Relaxed structures from a DFT study of Si on Al's site next to Si on Al's site in Al2O3 (R-3c)

They can include metastable forms, forms that only their symmetry keeps from distorting, and reference structures, such as a clean host or a free molecule. Many lattices were held, and may come from another functional. Learned potentials proposed many of the starting structures, and made any amorphous part.

A supercell with the defect (74 Al, 114 O and 2 Si atoms, charge -1, net moment 1 μB), relaxed in HSE06:
190
Lattice="4.7596 10.9917 -4.3321 7.1393 -9.6178 -4.3321 -11.8989 -1.374 -4.3321" pbc="T T T"
Al 0.001 0 -11.089
Al -0.005 -2.758 -10.55
Al -2.384 1.384 -10.55
Al 2.392 1.373 -10.55
O -3.12 -2.868 -9.758
O -0.732 -1.261 -9.758
O 4.045 -1.269 -9.758
O 1.46 -0.004 -9.758
O -0.725 1.265 -9.758
O -0.922 4.136 -9.758
O -3.109 -5.394 -9.748
O -0.925 -4.142 -9.747
O 1.656 -2.87 -9.741
O -3.312 0.002 -9.741
O 6.227 0.003 -9.748
O 4.051 1.269 -9.747
O -3.123 2.873 -9.748
O 1.659 2.868 -9.741
O -3.115 5.39 -9.748
Al -4.759 -5.473 -8.903
Al -0.001 -5.499 -8.904
Al -2.382 -1.384 -8.893
Al 2.391 -1.372 -8.893
Al 7.12 -1.386 -8.903
Al 4.764 2.748 -8.904
Al -4.76 2.751 -8.904
Al -0.006 2.756 -8.893
Al -2.359 6.858 -8.903
Al -4.778 -8.189 -8.368
Al -2.379 -4.133 -8.428
Al 2.377 -4.118 -8.413
Al -4.753 0.001 -8.413
Al 0.001 0 -8.411
Al 4.77 0.005 -8.427
Al 9.482 -0.045 -8.368
Al -2.388 4.128 -8.428
Al 2.379 4.116 -8.413
Al -4.701 8.233 -8.368
O -1.619 -8.339 -7.574
O 0.742 -6.758 -7.585
O -4.022 -6.738 -7.571
O -6.215 -5.489 -7.583
O -1.459 -5.513 -7.591
O 3.301 -5.487 -7.571
O -4.031 -4.233 -7.585
O 0.718 -4.242 -7.593
O 5.487 -4.231 -7.581
O -1.663 -2.66 -7.636
O -6.406 -2.635 -7.581
O 3.116 -2.637 -7.591
O 7.863 -2.639 -7.583
O -3.84 -1.379 -7.591
O 0.934 -1.376 -7.607
O 5.683 -1.376 -7.585
O -6.4 -0.114 -7.571
O -1.657 -0.12 -7.607
O 3.136 -0.111 -7.636
O 7.848 -0.115 -7.571
O -4.031 1.499 -7.593
O 0.727 1.496 -7.607
O 5.505 1.492 -7.591
O -6.222 2.738 -7.585
O 3.316 2.742 -7.593
O -1.47 2.771 -7.636
O 8.033 2.766 -7.574
O -4.043 4.02 -7.591
O 0.727 4.016 -7.591
O 5.484 4.02 -7.585
O -6.411 5.573 -7.574
O -1.649 5.608 -7.585
O 3.103 5.601 -7.571
O -3.823 6.853 -7.571
O 0.923 6.866 -7.581
O -1.645 8.128 -7.583
O -3.807 -9.554 -7.54
O -6.433 -8.338 -7.539
O 10.438 -1.403 -7.539
O 10.179 1.479 -7.54
O -6.369 8.075 -7.54
O -4.002 9.74 -7.539
Al -0.024 -2.736 -6.767
Al 2.383 1.346 -6.767
Al -2.356 1.39 -6.767
Al -7.149 -6.851 -6.727
Al -2.369 -6.865 -6.722
Al 2.396 -6.876 -6.75
Al 9.509 -2.767 -6.727
Al -4.745 -2.738 -6.741
Al 4.745 -2.742 -6.741
Al -7.151 1.364 -6.75
Al 7.131 1.38 -6.722
Al -4.759 5.484 -6.722
Al 0.003 5.479 -6.741
Al 4.759 5.512 -6.75
Al -2.357 9.617 -6.727
Al 2.388 -9.609 -6.271
Al -4.755 -5.49 -6.255
Al 0.008 -5.508 -6.262
Al 4.754 -5.489 -6.262
Al -7.129 -1.371 -6.262
Al 7.133 -1.374 -6.255
Al -9.514 2.737 -6.271
Al -4.772 2.748 -6.262
Al 4.768 2.76 -6.262
Al -2.376 6.863 -6.255
Al 2.379 6.86 -6.261
Al 7.129 6.871 -6.271
Al -2.339 -1.36 -6.229
Al 2.349 -1.347 -6.229
Al -0.007 2.706 -6.229
O 1.477 -2.793 -5.467
O -0.766 -1.651 -5.484
O -3.156 0.118 -5.467
O 1.815 0.161 -5.484
O -1.045 1.49 -5.484
O 1.682 2.675 -5.467
O 4.043 -9.733 -5.409
O 1.657 -8.131 -5.421
O -0.916 -6.88 -5.418
O 3.826 -6.858 -5.405
O -3.107 -5.608 -5.415
O 1.654 -5.615 -5.418
O 6.412 -5.578 -5.407
O -0.735 -4.091 -5.411
O -5.485 -4.014 -5.417
O 4.036 -4.012 -5.413
O -8.035 -2.763 -5.407
O -3.315 -2.755 -5.417
O 6.22 -2.744 -5.417
O -5.491 -1.489 -5.413
O 4.044 -1.494 -5.417
O -7.851 0.116 -5.405
O 6.412 0.113 -5.415
O -10.449 1.365 -5.409
O -5.688 1.375 -5.418
O 3.912 1.408 -5.412
O -7.869 2.631 -5.421
O 6.417 2.646 -5.418
O -3.174 2.683 -5.411
O -5.498 4.234 -5.418
O -0.727 4.249 -5.417
O 4.037 4.239 -5.418
O -3.302 5.495 -5.415
O 1.458 5.501 -5.413
O 6.215 5.5 -5.421
O 4.027 6.742 -5.405
O -0.732 6.758 -5.417
O 1.626 8.341 -5.407
O 6.409 8.367 -5.409
O 6.343 -8.017 -5.302
O -10.113 -1.484 -5.302
O 3.773 9.5 -5.301
Al -2.374 -4.123 -4.58
Al 2.376 -4.117 -4.585
Al -4.752 0.002 -4.585
Al 4.759 0.004 -4.58
Al -2.382 4.118 -4.58
Al 2.379 4.115 -4.585
Al 4.676 -8.218 -4.513
Al -9.453 0.06 -4.513
Al 4.781 8.157 -4.513
Al -0.017 -2.737 -4.214
Al -2.36 1.384 -4.214
Al 2.38 1.353 -4.214
Al 2.357 -6.847 -4.096
Al -4.757 -2.754 -4.1
Al 4.765 -2.743 -4.1
Al -7.106 1.382 -4.096
Al -0.005 5.497 -4.1
Al 4.752 5.464 -4.096
O 0.873 -1.349 -3.393
O -1.603 -0.081 -3.392
O 0.733 1.429 -3.392
O 0.918 -4.108 -3.262
O -4.016 1.26 -3.262
O 3.1 2.849 -3.262
O 3.102 -5.377 -3.249
O -1.641 -2.862 -3.231
O 3.127 -2.869 -3.244
O -4.047 -1.273 -3.244
O -6.206 0.003 -3.249
O 3.301 0.009 -3.231
O -1.657 2.853 -3.231
O 0.922 4.142 -3.244
O 3.107 5.374 -3.249
Si 0.001 0 -3.092
Al -2.426 -1.407 -2.393
Al 2.433 -1.398 -2.394
Al -0.004 2.805 -2.393
Si 0.001 0 -0.941
